Computed values

r2SCAN+rVV10 with HSE06 band edges run on MgAg₂SiTe₄ [I4̄2m, tetragonal], Mg-on-Ag antisite finished: ε(+/0) − Ev = 1.40 eV, Ec − ε(+/0) = 0.03 eV